r²SCAN gives 4H-germanium (space group P6₃/mmc) (remark: doubtful) a ΔE (vs. P43212 phase) of -158.2 meV/atom.